First-principles data

formula  symmetry  system  functional  remark  result
α-Al2O3  R-3c  Hf on Al's site next to La on Al's site, charge +2, spin 1/2, about C1 symmetry, nucleus: O with 4 Al at 1.85 to 1.97 Å, 2.58 Å from the atom with the most spin  DD-PBE0 on HSE06 geometries  -  ¹⁷O isotropic hyperfine coupling constant -3.69 MHz; anisotropic part b of the ¹⁷O hyperfine interaction (A∥ = a_iso + 2b) -4.27 MHz; ¹⁷O quadrupole coupling constant 2.19 MHz; spin-up minus spin-down electron count in the atom's Voronoi cell 0.021 electrons
baddeleyite-type hafnium(IV) oxide  -  In_Hf-Ti_Hf complex, charge 0, spin 1/2, about C1 symmetry, nucleus: O with 3 Hf at 2.04 to 2.15 Å, 2.67 Å from the atom with the most spin  HSE  a lower, rearranged state exists  ¹⁷O isotropic hyperfine coupling constant -9.61 MHz; anisotropic part b of the ¹⁷O hyperfine interaction (A∥ = a_iso + 2b) -8.53 MHz; ¹⁷O quadrupole coupling constant 0.87 MHz; EFG asymmetry parameter η 0.78; spin-up minus spin-down electron count in the atom's Voronoi cell 0.048 electrons; integrated s spin density inside the atomic PAW sphere 0.002 electrons
monoclinic ZrO2  P21/c  C on O's site next to Mg on Zr's site, charge 0, spin 1, on the O site with 3 Zr at a mean 2.09 Å, about C1 symmetry, nucleus: O with 3 Zr at 2.15 to 2.21 Å and 1 Mg at 2.27 Å, 2.7 Å from the atom with the most spin  r2SCAN on HSE06 geometries  in a test radical the isotropic part was over 25% off the all-electron value  ¹⁷O isotropic hyperfine coupling constant -10.3 MHz; anisotropic part b of the ¹⁷O hyperfine interaction (A∥ = a_iso + 2b) -2.39 MHz